compound  case  method  mean Bader charge of Ga [e]  mean Bader charge of Lu [e]  mean Bader charge of N [e]
wurtzite-type GaN with lutetium substituted on 33.3% of the cation sites  (0001) film, +2% epitaxial strain, one Ga32Lu16N48 SQS supercell  r2SCAN+rVV10  1.62  1.95  -1.73